With DFT (r2SCAN), we obtain for an O atom (bonded to 1 In, 1 Ga and 1 Zn at 1.79 to 2.14 Å) in amorphous oxide with a metal composition of In:Ga:Zn = 2:1:2 (defect-free, quenched sample 7) (remark: such values missed their lab check; a learned potential made the glass; the sign means little, as η is near 1) a ¹⁷O quadrupole coupling constant (C_Q) of 4.18 MHz and an asymmetry parameter of the nuclear quadrupole interaction of 0.92.
Calculations on an O atom (bonded to 3 In and 1 Ga; to 4 In without the defect; 2.27 Å from the defect) at an O vacancy holding two H (charge 0; as two H on metals; the missing O was bonded to 2 Ga and 1 Zn; nearest metals Ga at 1.6 Å, Ga at 2.1 Å, Zn at 2.1 Å, Ga at 3.2 Å and In at 3.5 Å) in amorphous oxide with a metal composition of In:Ga:Zn = 10:1:1 with DFT (r2SCAN) (remark: such values missed their lab check; a learned potential made the glass; includes a lasting rearrangement of the glass) yield a ¹⁷O quadrupole coupling constant (C_Q) of -2.73 MHz and an asymmetry parameter of the nuclear quadrupole interaction of 0.06.
With HSE06 on r2SCAN geometries, we obtain for an O atom (bonded to 3 In and 1 Ga at 1.89 to 2.44 Å) in amorphous In-Ga oxide (In:Ga = 2:1) (defect-free, quenched sample 7) (remark: such values missed their lab check; a learned potential made the glass; the sign means little, as η is near 1) a ¹⁷O quadrupole coupling constant (C_Q) of 2.30 MHz.
With HSE06 on r2SCAN geometries, we obtain for an O atom (bonded to 1 Ga and 2 Zn at 1.88 to 1.96 Å) in amorphous Ga-Zn oxide (Ga:Zn = 1:1) (defect-free, quenched sample 4) (remark: such values missed their lab check; a learned potential made the glass) a ¹⁷O quadrupole coupling constant (C_Q) of 4.80 MHz.
With LAK on r2SCAN geometries, we obtain for an O atom (bonded to 2 Ga and 1 Zn; to 1 In and 2 Ga without the defect; 3.48 Å from the defect) at interstitial H (charge -1; as a hydroxyl; nearest metals Zn at 2.5 Å, In at 2.5 Å, Zn at 2.5 Å, In at 2.6 Å and Zn at 2.6 Å) in amorphous InGaZnO4 (cooled at 3 K/ps) (remark: such values missed their lab check; a learned potential made the glass; it may ionize in a larger cell; metals trap two of the electrons, and in HSE06 such forms are almost never as stable as charge +1; includes a lasting rearrangement of the glass) a ¹⁷O quadrupole coupling constant (C_Q) of 4.86 MHz.
Calculations on an O atom (bonded to 1 Ga and 3 Zn; 2.48 Å from the defect) at an O vacancy with one H 3.9 Å away (charge -1; as H on metal; the missing O was bonded to 1 In and 2 Ga; the metals nearest to the vacant site are In at 1.4 Å, Ga at 1.7 Å, Zn at 2.2 Å, Ga at 2.8 Å and Zn at 3.6 Å) in amorphous oxide with a metal composition of In:Ga:Zn = 1:2:1 with HSE06 on r2SCAN geometries (remark: such values missed their lab check; a learned potential made the glass; metals trap two of the electrons, and in HSE06 such forms are almost never as stable as charge +1; the sign means little, as η is near 1) yield a ¹⁷O quadrupole coupling constant (C_Q) of 2.44 MHz.
With DFT (r2SCAN), we obtain for an O atom (bonded to 4 Zn; 2.59 Å from the defect) at an O vacancy holding two H (charge 0; as two H on metals; the missing O was bonded to 4 Zn; nearest metals Zn at 1.6 Å, Zn at 2.1 Å, Zn at 2.1 Å, Zn at 2.7 Å and Zn at 3.5 Å) in amorphous Ga-Zn oxide (Ga:Zn = 1:5) (remark: such values missed their lab check; a learned potential made the glass; includes a lasting rearrangement of the glass) a ¹⁷O quadrupole coupling constant (C_Q) of -1.81 MHz and an asymmetry parameter of the nuclear quadrupole interaction of 0.21.
With HSE06 on r2SCAN geometries, we obtain for an O atom (bonded to 2 In and 1 Ga at 1.79 to 2.17 Å) in indium gallium oxide (amorphous, 1 In per 1 Ga) (defect-free, quenched sample 6) (remark: such values missed their lab check; a learned potential made the glass) a ¹⁷O quadrupole coupling constant (C_Q) of 5.56 MHz.
Calculations on an O atom (bonded to 2 Ga and 1 Zn at 1.83 to 1.93 Å) (the higher in coupling of 2 such) in gallium zinc oxide (amorphous, 1 Ga per 2 Zn) (defect-free, quenched sample 3) with DFT (r2SCAN) (remark: such values missed their lab check; a learned potential made the glass) yield a ¹⁷O quadrupole coupling constant (C_Q) of 5.55 MHz and an asymmetry parameter of the nuclear quadrupole interaction of 0.41.
Calculations on an O atom (bonded to 2 In and 1 Ga at 1.83 to 2.14 Å) in amorphous In-Ga oxide (In:Ga = 1:2) (defect-free, quenched sample 4) with HSE06 on r2SCAN geometries (remark: such values missed their lab check; a learned potential made the glass) yield a ¹⁷O quadrupole coupling constant (C_Q) of 6.86 MHz.
With HSE06 on r2SCAN geometries, we obtain for an O atom (bonded to 3 Ga at 1.88 to 1.94 Å) (the lower in coupling of 2 such) in amorphous Ga2O3 (defect-free, quenched sample 7) (remark: such values missed their lab check; a learned potential made the glass) a ¹⁷O quadrupole coupling constant (C_Q) of 6.16 MHz.
With DFT (r2SCAN), we obtain for an O atom (bonded to 4 In at 2.06 to 2.32 Å) in amorphous oxide with a metal composition of In:Ga:Zn = 4:1:1 (defect-free, quenched sample 5) (remark: such values missed their lab check; a learned potential made the glass; the sign means little, as η is near 1) a ¹⁷O quadrupole coupling constant (C_Q) of 2.08 MHz and an asymmetry parameter of the nuclear quadrupole interaction of 0.92.
With HSE06 on r2SCAN geometries, we obtain for an O atom (bonded to 4 Zn at 1.91 to 2.07 Å) in amorphous oxide with a metal composition of In:Ga:Zn = 2:1:3 (defect-free, quenched sample 4) (remark: such values missed their lab check; a learned potential made the glass; the sign means little, as η is near 1) a ¹⁷O quadrupole coupling constant (C_Q) of -1.49 MHz.
Calculations on an O atom (bonded to 2 Ga and 2 Zn; 3.47 Å from the defect) at an O vacancy holding one H (charge +1; as H on metal; the missing O was bonded to 1 Ga and 3 Zn; nearest metals Zn at 1.8 Å, Zn at 1.8 Å, Zn at 2.7 Å, Zn at 2.9 Å and Ga at 2.9 Å) in amorphous oxide with a metal composition of In:Ga:Zn = 1:3:6 with HSE06 on r2SCAN geometries (remark: such values missed their lab check; a learned potential made the glass; includes a lasting rearrangement of the glass) yield a ¹⁷O quadrupole coupling constant (C_Q) of 1.25 MHz.
Calculations on an O atom (bonded to 1 In, 1 Ga and 1 Zn; 3.05 Å from the defect) at an O vacancy (charge 0; the missing O was bonded to 2 In and 1 Ga; nearest metals In at 1.6 Å, Ga at 1.7 Å, In at 2.4 Å, Zn at 3.3 Å and In at 3.6 Å) in amorphous oxide with a metal composition of In:Ga:Zn = 5:1:6 with HSE06 on r2SCAN geometries (remark: such values missed their lab check; a learned potential made the glass; it may ionize in a larger cell) yield a ¹⁷O quadrupole coupling constant (C_Q) of 4.60 MHz.
Calculations on an O atom (bonded to 1 In, 1 Ga and 1 Zn; 3.41 Å from the defect) at interstitial H (charge -1; as a hydroxyl; nearest metals Ga at 2.3 Å, Zn at 2.6 Å, In at 2.7 Å, Ga at 2.7 Å and Ga at 3.0 Å) in amorphous oxide with a metal composition of In:Ga:Zn = 3:2:1 with DFT (r2SCAN) (remark: such values missed their lab check; a learned potential made the glass; it may ionize in a larger cell; metals trap two of the electrons, and in HSE06 such forms are almost never as stable as charge +1) yield a ¹⁷O quadrupole coupling constant (C_Q) of 4.09 MHz and an asymmetry parameter of the nuclear quadrupole interaction of 0.73.
Calculations on an O atom (bonded to 4 Ga at 1.85 to 2.13 Å) (the higher in coupling of 2 such) in amorphous Ga-Zn oxide (Ga:Zn = 5:1) (defect-free, quenched sample 8) with DFT (r2SCAN) (remark: such values missed their lab check; a learned potential made the glass) yield a ¹⁷O quadrupole coupling constant (C_Q) of 2.28 MHz and an asymmetry parameter of the nuclear quadrupole interaction of 0.64.
With HSE06 on r2SCAN geometries, we obtain for an O atom (bonded to 2 In and 2 Zn; to 2 In and 1 Zn without the defect; 2.66 Å from the defect) at an O vacancy with one H 3.4 Å away (charge -1; as H on metal; the missing O was bonded to 3 In and 1 Zn; the metals nearest to the vacant site are Ga at 1.6 Å, In at 1.7 Å, In at 2.4 Å, Zn at 3.0 Å and In at 3.6 Å) in amorphous oxide with a metal composition of In:Ga:Zn = 2:1:1 (remark: such values missed their lab check; a learned potential made the glass; metals trap two of the electrons, and in HSE06 such forms are almost never as stable as charge +1) a ¹⁷O quadrupole coupling constant (C_Q) of -3.05 MHz.
With DFT (r2SCAN), we obtain for an O atom (bonded to 2 Ga and 1 Zn at 1.83 to 1.96 Å) in gallium zinc oxide (amorphous, 2 Ga per 1 Zn) (defect-free, quenched sample 6) (remark: such values missed their lab check; a learned potential made the glass) a ¹⁷O quadrupole coupling constant (C_Q) of 5.27 MHz and an asymmetry parameter of the nuclear quadrupole interaction of 0.76.
Calculations on an O atom (bonded to 1 In, 1 Ga and 1 Zn; 2.56 Å from the defect) at an O vacancy holding two H (charge 0; as two H on metals; the missing O was bonded to 2 In and 1 Ga; nearest metals Ga at 1.8 Å, In at 2.1 Å, In at 2.5 Å, Ga at 3.0 Å and Zn at 3.0 Å) in amorphous oxide with a metal composition of In:Ga:Zn = 2:3:1 with LAK on r2SCAN geometries (remark: such values missed their lab check; a learned potential made the glass) yield a ¹⁷O quadrupole coupling constant (C_Q) of 5.12 MHz.
With HSE06 on r2SCAN geometries, we obtain for an O atom (bonded to 2 In and 2 Zn; 3.70 Å from the defect) at an O vacancy holding one H (charge -1; as H on metal; the missing O was bonded to 3 In; nearest metals In at 1.7 Å, In at 2.3 Å, In at 2.5 Å, In at 3.0 Å and In at 3.0 Å) in amorphous In-Zn oxide (In:Zn = 2:1) (remark: such values missed their lab check; a learned potential made the glass; the structure isn't a minimum in HSE06; it may ionize in a larger cell; metals trap two of the electrons, and in HSE06 such forms are almost never as stable as charge +1) a ¹⁷O quadrupole coupling constant (C_Q) of 2.23 MHz.
Calculations on an O atom (bonded to 4 Zn; 3.13 Å from the defect) at an O vacancy (charge 0; the missing O was bonded to 1 In and 3 Zn; nearest metals Zn at 1.6 Å, In at 1.6 Å, Zn at 2.2 Å, Zn at 2.8 Å and In at 3.3 Å) in indium zinc oxide (amorphous, 1 In per 2 Zn) with HSE06 on r2SCAN geometries (remark: such values missed their lab check; a learned potential made the glass; it may ionize in a larger cell) yield a ¹⁷O quadrupole coupling constant (C_Q) of -2.51 MHz.
With DFT (r2SCAN), we obtain for an O atom (bonded to 1 In and 2 Ga; 3.88 Å from the defect) at interstitial H (charge -1; as a hydroxyl; nearest metals Ga at 2.3 Å, Ga at 2.4 Å, Ga at 2.6 Å, Ga at 2.7 Å and Ga at 2.8 Å) in amorphous oxide with a metal composition of In:Ga:Zn = 1:4:1 (remark: such values missed their lab check; a learned potential made the glass; metals trap two of the electrons, and in HSE06 such forms are almost never as stable as charge +1; includes a lasting rearrangement of the glass) a ¹⁷O quadrupole coupling constant (C_Q) of 4.87 MHz and an asymmetry parameter of the nuclear quadrupole interaction of 0.82.
With DFT (r2SCAN), we obtain for an O atom (bonded to 3 Ga; to 2 Ga without the defect; 3.50 Å from the defect) at interstitial H (charge +1; as a hydroxyl; nearest metals Ga at 2.3 Å, Ga at 2.5 Å, Ga at 2.6 Å, Ga at 2.7 Å and Ga at 2.9 Å) in indium gallium oxide (amorphous, 1 In per 5 Ga) (remark: such values missed their lab check; a learned potential made the glass) a ¹⁷O quadrupole coupling constant (C_Q) of 6.01 MHz and an asymmetry parameter of the nuclear quadrupole interaction of 0.41.
With HSE06 on r2SCAN geometries, we obtain for an O atom (bonded to 2 In and 2 Zn at 2.05 to 2.18 Å) in amorphous In-Zn oxide (In:Zn = 5:1) (defect-free, quenched sample 6) (remark: such values missed their lab check; a learned potential made the glass) a ¹⁷O quadrupole coupling constant (C_Q) of -1.95 MHz.
With DFT (r2SCAN), we obtain for an O atom (bonded to 4 Zn; 3.89 Å from the defect) at an O vacancy holding two H (charge 0; as two H on metals; the missing O was bonded to 1 In and 3 Zn; nearest metals In at 2.0 Å, Zn at 2.1 Å, Zn at 2.1 Å, Zn at 2.3 Å and In at 3.3 Å) in amorphous In-Zn oxide (In:Zn = 1:3) (remark: such values missed their lab check; a learned potential made the glass) a ¹⁷O quadrupole coupling constant (C_Q) of 3.54 MHz and an asymmetry parameter of the nuclear quadrupole interaction of 0.30.